| Crystal | Symmetry | Method | Remark | Formation energy from the elements [eV atom⁻¹] |
|---|---|---|---|---|
| PtGeSb | P21/c | LDA | doubtful: it includes the strain energy of another functional's geometry | -0.4 |